Computed values

A neutral vacant sulfur site (site 3 of 4) in tungsten molybdenum sulfide WMo₃S₈ (space group Pmm2) (supercell size: 24 atoms, reference: pure elements) was studied in MACE-MPA-0+D3(BJ) (machine-learned potential), where its ΔEf equals 3.18 eV.
Neutral interstitial aluminum in Mg₂AlIn intermetallic (space group P2/m) (supercell size: 32 atoms, reference: pure elements) was studied in DFT-PBE (remark: doubtful: it includes the strain energy of another functional's geometry), where its ΔEf equals 1.22 eV.
A neutral vacant nickel site in dinickel boride (Ni₂B) (space group I4/mcm) (Ni-rich limit, 24-atom supercell) was studied in DFT-PBE, where its ΔEf equals 1.56 eV.
A neutral vacant aluminum site (next to 3 P and 1 Sb) in Al₂In₄PSb₅ (space group P3m1) (supercell size: 36 atoms, reference: pure elements) was studied in DFT-PBEsol (remark: doubtful), where its ΔEf equals 2.04 eV.
Within PBE+D3(BJ), a neutral vacant sulfur site (next to 3 W) in tantalum tungsten sulfide TaWS₄ (space group P6̄m2) (supercell size: 24 atoms, reference: pure elements) is found to have a ΔEf of 3.84 eV.
Neutral antisite zinc on the silver sublattice in ZnAg₃ intermetallic (space group P6₃/mmc) (Ag-rich limit, 24-atom supercell) was studied in DFT-r2SCAN, where its ΔEf equals 0.03 eV.
Neutral antisite tantalum on the molybdenum sublattice in tantalum tungsten molybdenum phosphide TaWMoP₃ (space group P3m1) (supercell size: 24 atoms, reference: pure elements) was studied in DFT-PBE (remark: doubtful: it includes the strain energy of another functional's geometry), where its ΔEf equals -0.75 eV.
Within DFT-PBE, a neutral vacant yttrium site in yttrium scandium indium nitride YScInN₃ (space group P3m1) (supercell size: 24 atoms, reference: pure elements) (remark: doubtful: it includes the strain energy of another functional's geometry) is found to have a ΔEf of 8.01 eV.
A neutral vacant gallium site (next to 2 As and 2 P) in AsGa₃PSb (space group Imm2) (supercell size: 30 atoms, reference: pure elements) was studied in DFT-PBEsol, where its ΔEf equals 3.07 eV.
Within DFT-PBE, a neutral vacant silicon site in tetragonal strontium disilicide (Sr-rich limit, 30-atom supercell) is found to have a ΔEf of 0.05 eV.
Within rSCAN, a neutral vacant carbon site in silicon carbide (SiC) (space group R3m) (+2% biaxial (111) strain, 54-atom supercell, C-rich conditions) (remark: doubtful: it includes the strain energy of another functional's geometry) is found to have a ΔEf of 5.13 eV.
Within DFT (LDA), a neutral vacant zinc site in zinc-blende ZnO (O-rich limit, 32-atom supercell) (remark: doubtful: it includes the strain energy of another functional's geometry) is found to have a ΔEf of 2.80 eV.
A neutral vacant oxygen site (next to 2 Ga and 1 In) in indium gallium aluminum oxide InGa₂AlO₆ (space group Cm) (supercell size: 30 atoms, reference: pure elements) was studied in MACE-MPA-0 (machine-learned potential), where its ΔEf equals 3.42 eV.
Within PET-MAD-S 1.6 (machine-learned potential), a neutral vacant germanium site (site 4 of 5) in tin germanide Sn₃Ge₅ (space group R3m) (Ge-rich limit, 32-atom supercell) is found to have a ΔEf of 2.16 eV.
Within SevenNet-0 (machine-learned potential), a neutral vacant carbon site (next to 2 Ta and 4 Zr) in zirconium tantalum carbide ZrTaC₂ (space group P4/mmm) (referenced to the elemental phases, 32 atoms per supercell, biaxial ε∥ = -1.6% in (001)) is found to have a ΔEf of 0.88 eV.
Within DFT (LDA), a neutral W vacancy in NbWSe4 (space group P-6m2) (24-atom cell, from the pure elements) (remark: doubtful: it includes the strain energy of another functional's geometry) is found to have a ΔEf of 4.42 eV.
Within PET-OMAD-S (machine-learned potential), a neutral vacant aluminum site (6-fold site) in Pt₂Al₃ intermetallic (space group P3̄m1) (Al-rich limit, 30-atom supercell) is found to have a ΔEf of 2.26 eV.
A neutral vacant gallium site (site 3 of 3) in indium gallium phosphide InGa₃P₄ (space group R3m) (supercell size: 32 atoms, reference: pure elements) was studied in RPBE+D3 (remark: doubtful: it includes the strain energy of another functional's geometry), where its ΔEf equals 4.05 eV.
A neutral In-on-Se antisite in β-InSe (space group P63/mmc) (32-atom cell, In-rich) was studied in MACE-MPA-0+D3(BJ) (machine-learned potential), where its ΔEf equals 1.12 eV.
Neutral antisite zirconium on the aluminum sublattice in Zr₄Al₃ intermetallic (space group Cmmm) (Al-rich limit, 28-atom supercell) was studied in DFT-PBE, where its ΔEf equals 2.92 eV.
A neutral vacant antimony site (site 5 of 5) in gallium aluminum antimonide Ga₄AlSb₅ (space group Cm) (supercell size: 30 atoms, reference: pure elements) was studied in PBEsol+D3 (remark: doubtful: it includes the strain energy of another functional's geometry), where its ΔEf equals 3.56 eV.
Within PBE+D4, a neutral vacant mercury site in CdHgSeTe (space group P3m1) (supercell size: 36 atoms, reference: pure elements) (remark: doubtful: it includes the strain energy of another functional's geometry) is found to have a ΔEf of 1.91 eV.
Within DFT-PBEsol, a neutral vacant oxygen site (next to 2 Al and 1 Ga) in sodium gallium aluminum oxide Na₂GaAlO₄ (space group C2/m) (supercell size: 32 atoms, reference: pure elements) is found to have a ΔEf of 6.03 eV.
A neutral Si vacancy (site 1 of 3) in open-framework Si (Si24) (space group Cmcm) (36-atom cell, from the pure elements) was studied in SCC-DFTB (tight binding) (remark: doubtful), where its ΔEf equals 4.21 eV.